N_2O≡Si• dangling bond with added S, near the Si4O5N2/Si(001) interface, 4.1 Å into the amorphous Si4O5N2 from interface 1
functional: DFT-r2SCAN
remark: one site in one model; the site was built around H, so may be tight; a lower structure may be missing; the passivant also bonds to other atoms; its rebonding leaves an atom further out short of a bond; not checked against measurements
energy released on binding a free S atom, with the defect in charge state +1 both before and after: 2.79 eV

S-decorated O vacancy near the interface of amorphous SiO2 on amorphous InGaZnO4, 0.8 Å into the amorphous InGaZnO4 from interface 1
functional: HISS
remark: one site in one model; a lower structure may be missing; includes a wider rearrangement of the stack; not checked against measurements
energy released on binding a free S atom, with the defect in charge state +2 both before and after: 2.01 eV